Relaxed structures from a DFT study of one Hf atom on free-standing monolayer 1H-MoSe2 with two neighbouring empty Se columns

They can include metastable forms and reference structures, such as a clean host or a free molecule. Learned potentials proposed many of the starting structures, and made any amorphous part.

A slab (HfMo27Se50), relaxed in r2SCAN+rVV10:
78
Lattice="14.8664 8.5831 0 -14.8664 8.5831 0 0 0 17" pbc="T T F"
Se 0.816 0.479 6.769
Se -5.781 4.361 6.85
Se -2.492 4.39 6.781
Se 4.251 4.401 6.757
Se -10.915 7.24 6.824
Se -4.108 7.224 6.837
Se 5.886 7.247 6.834
Se -8.944 10.04 6.764
Se -2.381 10.041 6.841
Se 4.171 10.032 6.839
Se -5.666 10.061 6.828
Se 7.484 10.083 6.842
Se 10.811 10.067 6.799
Se -4.011 12.925 6.844
Se -0.705 12.95 6.845
Se 2.499 12.92 6.823
Se 5.778 12.928 6.845
Se -2.267 15.812 6.805
Se 0.814 3.94 6.903
Se 7.544 4.357 6.872
Se -0.769 7.113 6.856
Se 2.532 7.086 6.869
Se -7.48 7.228 6.885
Se 9.233 7.232 6.869
Se 0.891 9.995 6.854
Hf 2.141 2.071 8.502
Mo -0.38 2.157 8.502
Mo -2.589 2.589 8.503
Mo 2.573 5.134 8.5
Mo -0.828 5.188 8.502
Mo -7.445 5.292 8.502
Mo -4.138 5.336 8.502
Mo 5.865 5.371 8.5
Mo -12.737 7.588 8.504
Mo -2.42 8.127 8.501
Mo 0.883 8.067 8.502
Mo 4.2 8.126 8.502
Mo -9.183 8.23 8.501
Mo -5.746 8.178 8.501
Mo 7.532 8.185 8.502
Mo 10.915 8.211 8.503
Mo -7.292 10.977 8.5
Mo -4.024 11.007 8.501
Mo -0.739 10.987 8.502
Mo 2.53 10.975 8.503
Mo 5.807 11.01 8.503
Mo 9.124 11.028 8.503
Mo -10.245 11.246 8.499
Mo -5.649 13.888 8.501
Mo -2.369 13.895 8.503
Mo 0.948 13.92 8.503
Mo 4.124 13.891 8.503
Mo -0.516 16.255 8.505
Se 0.815 3.942 10.1
Se 7.543 4.357 10.129
Se -0.77 7.114 10.147
Se 2.532 7.085 10.133
Se -7.48 7.229 10.118
Se 9.232 7.231 10.135
Se 0.818 0.48 10.238
Se -5.781 4.362 10.155
Se -2.492 4.391 10.223
Se 4.251 4.401 10.243
Se -10.913 7.24 10.181
Se -4.109 7.225 10.166
Se 5.885 7.246 10.168
Se -8.945 10.042 10.236
Se -2.382 10.041 10.162
Se 0.891 9.994 10.151
Se 4.171 10.031 10.166
Se -5.667 10.061 10.174
Se 7.484 10.082 10.163
Se 10.811 10.067 10.207
Se -4.013 12.924 10.16
Se -0.706 12.949 10.161
Se 2.5 12.919 10.184
Se 5.779 12.928 10.161
Se -2.269 15.81 10.203

A slab (HfMo27Se50, net moment 2 μB), relaxed in r2SCAN+rVV10:
78
Lattice="14.8664 8.5831 0 -14.8664 8.5831 0 0 0 17" pbc="T T F"
Se -0.782 12.844 6.741
Se -2.295 15.741 6.671
Se -2.437 4.296 6.818
Se 0.752 4.281 6.773
Se 2.511 7.146 6.82
Se -4.188 7.158 6.83
Se -0.837 7.188 6.807
Se -5.858 10.015 6.84
Se -2.508 10.01 6.791
Se 0.862 10.005 6.799
Se 4.18 10.024 6.841
Se -4.117 12.872 6.793
Se 2.433 12.921 6.824
Se 2.129 1.339 6.913
Se 4.092 4.234 6.87
Se -5.782 4.276 6.881
Se 7.433 4.303 6.852
Se -10.999 7.21 6.929
Se -7.548 7.163 6.875
Se 5.85 7.161 6.859
Se 9.242 7.223 6.881
Se -9.236 10.013 6.894
Se 7.535 10.036 6.886
Se 11.006 10.063 6.897
Se 5.737 12.901 6.882
Mo -0.389 16.081 8.256
Mo -0.819 10.936 8.439
Mo -2.403 13.799 8.408
Mo 0.722 13.867 8.444
Mo 3.952 2.355 8.541
Mo -2.191 2.511 8.536
Mo 0.524 2.517 8.525
Mo 2.449 5.239 8.48
Mo 5.78 5.242 8.506
Mo -7.466 5.251 8.526
Mo -4.128 5.263 8.498
Mo -0.83 5.295 8.48
Mo -9.224 8.118 8.538
Mo -5.844 8.111 8.499
Mo -2.508 8.125 8.464
Mo 0.838 8.113 8.46
Mo 4.165 8.111 8.492
Mo 7.53 8.121 8.519
Mo 11.012 8.14 8.496
Mo -7.501 10.974 8.509
Mo -4.149 10.973 8.462
Mo 2.488 10.968 8.474
Mo 5.818 10.975 8.52
Mo 9.217 10.961 8.539
Mo -5.718 13.847 8.48
Mo 4.034 13.852 8.526
Mo -12.765 8.084 8.6
Hf -0.555 0.688 10.125
Se 4.083 4.285 10.147
Se 7.458 4.316 10.144
Se -4.158 7.178 10.141
Se -0.836 7.21 10.124
Se 2.486 7.156 10.129
Se 9.268 7.189 10.124
Se -5.817 10.03 10.137
Se -2.488 10.024 10.114
Se 0.837 10.008 10.112
Se 4.143 10.02 10.15
Se -0.801 12.842 10.113
Se -4.07 12.884 10.106
Se 2.372 12.908 10.138
Se -2.097 15.691 10.142
Se -5.765 4.3 10.164
Se -2.436 4.347 10.173
Se 0.771 4.34 10.171
Se -10.963 7.18 10.18
Se -7.514 7.172 10.169
Se 5.831 7.161 10.151
Se -9.204 10.027 10.167
Se 7.52 10.023 10.173
Se 11.047 10.02 10.191
Se 5.734 12.892 10.17
Se 2.073 1.356 10.329

A slab (HfMo27Se50, net moment 2 μB), relaxed in r2SCAN+rVV10:
78
Lattice="14.8664 8.5831 0 -14.8664 8.5831 0 0 0 17" pbc="T T F"
Se 0.886 0.563 6.573
Se -0.805 12.816 6.797
Se 4.182 4.21 6.907
Se 2.567 7.116 6.918
Se 5.895 7.165 6.94
Se -10.834 7.341 6.864
Se -2.45 9.948 6.919
Se 0.904 9.983 6.895
Se 4.224 10.038 6.919
Se -7.345 12.889 6.944
Se -4.066 12.874 6.912
Se 2.513 12.938 6.851
Se -2.267 15.81 6.889
Se 0.9 4.102 6.966
Se -5.721 4.296 7.023
Se -4.096 7.103 6.99
Se -0.765 7.065 6.955
Se -7.453 7.193 7.001
Se 9.244 7.212 6.981
Se -9.105 10.041 6.955
Se -5.754 9.996 6.951
Se 10.957 10.03 7.041
Se 7.547 10.055 6.99
Se 5.781 12.963 6.981
Se -2.365 4.151 7.071
Mo 14.15 8.59 8.353
Mo -12.286 8.727 8.403
Mo -0.771 10.94 8.52
Mo 2.54 11.011 8.533
Mo -2.336 13.789 8.516
Mo 0.794 13.777 8.468
Mo 1.191 2.243 8.621
Mo -0.718 5.17 8.644
Mo 2.568 5.177 8.564
Mo 5.855 5.236 8.582
Mo -7.419 5.286 8.646
Mo -5.76 8.114 8.636
Mo -2.415 8.067 8.606
Mo 0.905 8.077 8.563
Mo 4.213 8.116 8.572
Mo 7.539 8.126 8.62
Mo 10.943 8.122 8.643
Mo -9.174 8.17 8.619
Mo -10.796 10.908 8.578
Mo -7.392 10.985 8.608
Mo -4.077 10.96 8.58
Mo 5.827 11.014 8.607
Mo -5.681 13.852 8.594
Mo 4.035 13.983 8.557
Mo -4.061 5.221 8.678
Mo 9.197 10.975 8.678
Mo -2.271 2.281 8.783
Se -2.058 15.742 10.145
Se 4.178 4.222 10.235
Se 2.565 7.124 10.207
Se 5.855 7.152 10.241
Se -11.099 7.392 10.239
Se -2.402 10.006 10.222
Se 0.897 10.016 10.186
Se 4.163 10.045 10.224
Se -7.353 12.903 10.246
Se -4.008 12.894 10.211
Se -0.749 12.854 10.193
Se 2.424 12.98 10.193
Se 5.707 12.973 10.229
Hf 0.813 16.039 10.165
Se 1.009 4.203 10.269
Se -5.75 4.311 10.315
Se -2.365 4.269 10.343
Se -0.727 7.127 10.251
Se -7.479 7.205 10.279
Se -4.079 7.161 10.29
Se 9.233 7.167 10.263
Se -5.733 10.039 10.268
Se 7.483 10.039 10.28
Se -9.138 10.065 10.266
Se -0.384 1.399 10.427
Se 10.876 9.999 10.358

A slab (HfMo27Se50), relaxed in r2SCAN+rVV10:
78
Lattice="14.8664 8.5831 0 -14.8664 8.5831 0 0 0 17" pbc="T T F"
Se -5.762 4.313 6.641
Se -2.403 4.404 6.58
Se -7.408 7.188 6.639
Se -4.098 7.193 6.648
Se -13.969 8.97 6.602
Se -9.045 10.031 6.597
Se 10.897 10.011 6.609
Se -5.736 10.058 6.649
Se -0.814 12.885 6.629
Se 0.786 4.16 6.667
Se 4.1 4.173 6.687
Se 7.474 4.34 6.665
Se 2.526 7.082 6.709
Se -0.76 7.16 6.692
Se 5.831 7.163 6.674
Se 9.209 7.201 6.679
Se -10.821 7.361 6.652
Se -2.429 10.024 6.667
Se 0.889 10.023 6.683
Se 4.151 10.046 6.676
Se 7.496 10.057 6.668
Se -4.073 12.906 6.669
Se 2.407 13.04 6.682
Se 5.742 12.952 6.668
Se -2.209 15.764 6.67
Mo 0.28 2.263 8.239
Mo -2.38 2.554 8.213
Mo 2.473 5.125 8.34
Mo -0.788 5.236 8.332
Mo 5.804 5.236 8.322
Mo -7.422 5.286 8.297
Mo -4.127 5.28 8.289
Mo 9.15 5.283 8.319
Mo -5.755 8.146 8.303
Mo -2.438 8.119 8.327
Mo 0.888 8.102 8.342
Mo 4.18 8.112 8.333
Mo 7.512 8.14 8.316
Mo -9.049 8.165 8.301
Mo 10.928 8.156 8.3
Mo -12.053 8.797 8.321
Mo -10.684 10.732 8.302
Mo -7.378 11.014 8.309
Mo -4.082 10.988 8.323
Mo -0.779 10.951 8.333
Mo 2.501 11.036 8.326
Mo 5.81 11.019 8.313
Mo 9.193 11.003 8.302
Mo -2.413 13.838 8.336
Mo 0.626 13.95 8.325
Mo 4.075 13.971 8.306
Mo -0.322 16.096 8.314
Se -5.771 4.318 9.945
Se 9.218 7.213 9.945
Se 5.75 12.96 9.939
Se 0.801 4.06 10.038
Se 4.125 4.146 9.953
Se 7.478 4.33 9.968
Se -2.48 4.385 10.037
Se 2.534 7.089 9.968
Se -7.41 7.185 9.958
Se -4.12 7.185 9.96
Se -0.773 7.158 9.985
Se 5.846 7.161 9.973
Se -10.801 7.342 9.957
Se -9.045 10.021 10.006
Se -5.748 10.046 9.972
Se -2.438 10.022 9.991
Se 0.894 10.032 9.986
Se 10.975 10.032 9.974
Se 4.163 10.059 9.971
Se 7.506 10.065 9.95
Se -4.086 12.902 9.985
Se -0.806 12.888 10.032
Se 2.42 13.049 9.957
Se -2.216 15.79 9.989
Se -13.938 8.999 10.091
Hf -1.067 2.163 10.42

A slab (HfMo27Se50, net moment 2 μB), relaxed in r2SCAN+rVV10:
78
Lattice="14.8664 8.5831 0 -14.8664 8.5831 0 0 0 17" pbc="T T F"
Se 1.837 1.097 6.711
Se -2.441 4.295 6.732
Se 0.733 4.279 6.689
Se -10.858 7.117 6.739
Se 2.471 12.918 6.736
Se -2.266 15.795 6.75
Se 4.044 4.178 6.798
Se -5.762 4.281 6.792
Se 7.433 4.293 6.783
Se 2.48 7.125 6.767
Se 5.816 7.13 6.782
Se -7.504 7.164 6.796
Se -4.155 7.179 6.772
Se -0.842 7.206 6.756
Se 9.223 7.201 6.817
Se -9.254 9.989 6.815
Se -5.825 10.037 6.782
Se 0.842 10.03 6.757
Se 4.159 10.007 6.771
Se 7.527 10.012 6.794
Se 10.955 10.044 6.826
Se -2.47 10.071 6.762
Se -4.058 12.929 6.79
Se 5.8 12.853 6.775
Se -0.722 12.977 6.776
Mo -0.145 16.899 7.539
Mo 3.896 2.276 8.448
Mo -2.203 2.489 8.435
Mo 0.411 2.501 8.365
Mo -7.438 5.24 8.439
Mo 2.414 5.19 8.413
Mo 5.747 5.204 8.423
Mo -4.117 5.26 8.423
Mo -0.843 5.288 8.41
Mo -12.59 7.736 8.399
Mo -9.213 8.086 8.447
Mo -5.822 8.122 8.43
Mo 0.829 8.119 8.413
Mo 4.142 8.088 8.419
Mo 7.498 8.102 8.436
Mo -2.489 8.155 8.417
Mo 5.825 10.95 8.432
Mo -7.509 10.961 8.43
Mo -4.128 11.003 8.423
Mo -0.784 11.011 8.414
Mo 2.487 10.98 8.414
Mo -5.737 13.849 8.434
Mo 4.12 13.81 8.421
Mo -2.356 13.895 8.432
Mo 0.977 14.026 8.376
Mo 10.938 8.149 8.476
Mo 9.194 10.97 8.456
Hf -0.607 0.37 9.882
Se -0.678 12.985 10.041
Se 2.01 1.178 10.069
Se 4.044 4.203 10.053
Se -5.755 4.301 10.09
Se -2.437 4.315 10.096
Se 0.736 4.253 10.099
Se 7.425 4.293 10.072
Se -10.892 7.092 10.143
Se 2.471 7.121 10.063
Se 5.8 7.126 10.069
Se -7.496 7.166 10.084
Se -4.144 7.182 10.075
Se -0.836 7.2 10.072
Se 9.186 7.186 10.075
Se -9.24 10.004 10.066
Se -5.819 10.039 10.072
Se 0.842 10.029 10.069
Se 4.142 10.005 10.072
Se 7.507 10.006 10.091
Se -2.462 10.069 10.072
Se 10.989 10.051 10.114
Se -4.061 12.91 10.067
Se 2.447 12.927 10.072
Se 5.784 12.854 10.087
Se -2.409 15.701 10.312

A slab (HfMo27Se50, net moment 2 μB), relaxed in r2SCAN+rVV10:
78
Lattice="14.8664 8.5831 0 -14.8664 8.5831 0 0 0 17" pbc="T T F"
Se -2.413 15.702 6.689
Se 2.005 1.179 6.93
Se 4.039 4.203 6.946
Se -5.76 4.301 6.91
Se -2.442 4.316 6.904
Se 0.731 4.254 6.901
Se 7.42 4.293 6.927
Se -10.897 7.092 6.857
Se 2.466 7.121 6.937
Se 5.796 7.127 6.93
Se -7.501 7.166 6.915
Se -4.148 7.183 6.925
Se -0.841 7.2 6.928
Se 9.182 7.186 6.925
Se -9.245 10.005 6.933
Se -5.823 10.039 6.927
Se 0.837 10.03 6.93
Se 4.137 10.005 6.927
Se 7.503 10.007 6.909
Se -2.466 10.069 6.927
Se 10.985 10.051 6.886
Se -4.066 12.91 6.932
Se 2.442 12.927 6.928
Se 5.779 12.855 6.912
Se -0.683 12.986 6.959
Hf -0.612 0.371 7.117
Mo 10.933 8.149 8.524
Mo 9.19 10.97 8.543
Mo 3.891 2.276 8.552
Mo -2.207 2.49 8.565
Mo 0.406 2.502 8.635
Mo -7.443 5.24 8.56
Mo 2.41 5.19 8.586
Mo 5.742 5.204 8.576
Mo -4.122 5.261 8.576
Mo -0.848 5.289 8.59
Mo -12.595 7.736 8.6
Mo -9.218 8.087 8.552
Mo -5.827 8.123 8.569
Mo 0.824 8.12 8.586
Mo 4.138 8.088 8.58
Mo 7.493 8.102 8.563
Mo -2.493 8.155 8.583
Mo 5.821 10.95 8.567
Mo -7.514 10.961 8.569
Mo -4.133 11.003 8.577
Mo -0.789 11.012 8.586
Mo 2.483 10.98 8.585
Mo -5.741 13.849 8.565
Mo 4.116 13.811 8.578
Mo -2.36 13.895 8.569
Mo 0.972 14.026 8.624
Mo -0.15 16.898 9.459
Se 4.039 4.178 10.202
Se -5.766 4.281 10.208
Se 7.428 4.293 10.216
Se 2.476 7.125 10.232
Se 5.811 7.131 10.218
Se -7.509 7.165 10.203
Se -4.16 7.18 10.228
Se -0.846 7.207 10.244
Se 9.218 7.201 10.182
Se -9.259 9.989 10.184
Se -5.831 10.037 10.217
Se 0.837 10.031 10.243
Se 4.154 10.007 10.228
Se 7.523 10.012 10.205
Se 10.951 10.045 10.174
Se -2.475 10.071 10.238
Se -4.063 12.929 10.21
Se 5.795 12.854 10.225
Se -0.726 12.977 10.224
Se 1.832 1.097 10.288
Se -2.446 4.296 10.268
Se 0.729 4.28 10.311
Se -10.863 7.117 10.26
Se 2.466 12.918 10.263
Se -2.271 15.795 10.251

A slab (HfMo27Se50, net moment 2 μB), relaxed in r2SCAN+rVV10:
78
Lattice="14.8664 8.5831 0 -14.8664 8.5831 0 0 0 17" pbc="T T F"
Se 12.385 7.236 6.689
Se -2.456 4.245 6.927
Se 0.687 4.194 6.857
Se 4.035 4.168 6.934
Se -5.769 4.304 6.93
Se 7.421 4.29 6.927
Se -10.824 7.1 6.901
Se 2.449 7.098 6.915
Se 5.776 7.114 6.927
Se -7.473 7.169 6.937
Se -4.14 7.174 6.927
Se -0.851 7.172 6.912
Se 9.141 7.201 6.932
Se -12.851 9.741 6.93
Se -9.214 9.99 6.947
Se -5.804 10.05 6.931
Se 0.838 10.038 6.909
Se 4.139 9.993 6.925
Se 7.48 10.007 6.927
Se -2.456 10.088 6.909
Se 5.808 12.849 6.928
Se 2.51 12.905 6.903
Se -4.059 12.953 6.925
Se -0.676 13.081 6.885
Se 10.898 10.093 6.959
Hf 0.009 16.462 7.117
Mo -0.778 11.067 8.543
Mo -2.349 13.987 8.524
Mo -2.24 2.422 8.623
Mo 0.396 2.401 8.601
Mo -7.43 5.248 8.586
Mo 2.388 5.151 8.553
Mo 5.729 5.189 8.57
Mo -4.123 5.254 8.585
Mo -0.855 5.253 8.578
Mo 9.116 5.28 8.565
Mo -12.503 7.695 8.635
Mo -9.174 8.086 8.586
Mo -5.8 8.133 8.58
Mo 0.809 8.111 8.56
Mo 4.114 8.069 8.57
Mo 7.456 8.096 8.577
Mo -2.48 8.16 8.567
Mo 10.846 8.186 8.568
Mo -10.956 10.825 8.553
Mo 5.809 10.94 8.583
Mo -7.495 10.965 8.577
Mo -4.11 11.032 8.563
Mo 2.488 10.977 8.576
Mo 9.135 10.988 8.585
Mo 4.149 13.799 8.59
Mo 1.045 14.02 8.564
Mo 14.555 8.598 9.461
Se 4.015 4.165 10.185
Se -5.768 4.303 10.243
Se 7.425 4.298 10.216
Se 2.443 7.092 10.204
Se 5.77 7.11 10.218
Se -7.465 7.175 10.233
Se -4.13 7.188 10.228
Se -0.844 7.186 10.225
Se 9.159 7.194 10.209
Se 12.538 7.313 10.249
Se -9.235 10.003 10.202
Se 0.817 10.043 10.208
Se 4.131 9.985 10.228
Se 7.478 9.998 10.238
Se -5.792 10.061 10.218
Se -2.441 10.102 10.206
Se 10.868 10.059 10.223
Se 5.811 12.841 10.244
Se -4.027 12.977 10.182
Se -0.699 13.055 10.173
Se 0.726 4.211 10.26
Se -2.453 4.27 10.263
Se -10.803 7.085 10.311
Se -13.004 9.633 10.288
Se 2.49 12.911 10.268

A slab (HfMo27Se50, net moment 2 μB), relaxed in r2SCAN+rVV10:
78
Lattice="14.8664 8.5831 0 -14.8664 8.5831 0 0 0 17" pbc="T T F"
Se 1.073 0.729 6.674
Hf 0.281 15.375 6.776
Se -2.294 15.835 6.785
Se 0.799 4.127 6.925
Se 4.101 4.146 6.941
Se -5.765 4.312 6.906
Se -2.439 4.275 6.89
Se 7.484 4.331 6.921
Se -0.783 7.131 6.927
Se 5.811 7.135 6.925
Se -7.397 7.18 6.905
Se -4.094 7.159 6.913
Se 9.183 7.225 6.918
Se -10.834 7.331 6.913
Se -9.019 10.017 6.872
Se -5.712 10.05 6.912
Se -2.424 10.004 6.933
Se 4.15 10.014 6.936
Se 7.462 10.042 6.904
Se 10.88 10.077 6.882
Se -0.794 12.842 6.867
Se -4.044 12.934 6.932
Se 5.751 12.943 6.945
Se 2.469 12.969 6.928
Se 2.504 7.063 6.956
Se 0.887 10 6.96
Mo 10.918 8.178 8.538
Mo -12.053 8.859 8.535
Mo 9.141 10.984 8.544
Mo 0.226 2.303 8.589
Mo -2.305 2.437 8.555
Mo 2.455 5.111 8.591
Mo -4.107 5.248 8.565
Mo -0.811 5.205 8.575
Mo 5.804 5.217 8.576
Mo -7.411 5.282 8.563
Mo 9.156 5.308 8.562
Mo -9.048 8.144 8.559
Mo -5.738 8.132 8.569
Mo -2.44 8.093 8.581
Mo 0.863 8.07 8.594
Mo 4.16 8.078 8.584
Mo 7.485 8.137 8.562
Mo 14.084 8.487 8.57
Mo -10.661 10.739 8.573
Mo -7.351 11.006 8.571
Mo -4.061 10.999 8.577
Mo -0.789 10.965 8.607
Mo 2.531 11.005 8.609
Mo 5.806 10.992 8.573
Mo -2.339 13.895 8.559
Mo 4.063 13.932 8.587
Mo 0.798 13.645 8.69
Se 4.108 4.142 10.22
Se -5.763 4.295 10.21
Se -2.434 4.258 10.25
Se 7.494 4.333 10.218
Se -4.104 7.147 10.232
Se -0.794 7.121 10.239
Se 2.508 7.062 10.227
Se 5.833 7.137 10.225
Se -7.407 7.178 10.223
Se 9.211 7.237 10.189
Se 12.634 7.311 10.221
Se -10.85 7.361 10.196
Se -5.717 10.046 10.233
Se -2.443 9.998 10.243
Se 0.876 9.998 10.241
Se 4.177 10.001 10.236
Se 7.487 10.043 10.217
Se 10.896 10.064 10.195
Se 5.771 12.945 10.202
Se -4.041 12.958 10.202
Se 0.947 0.553 10.292
Se 0.77 4.115 10.263
Se -9.017 10.007 10.266
Se -0.868 12.854 10.326
Se 2.552 12.923 10.313
